Sc4LiMg (P-1) | LDA (remark: doubtful: it includes the strain energy of another functional's geometry) | energy of mixing from Sc2Mg and Sc2Li in the Cmcm structure 0.203 meV/atom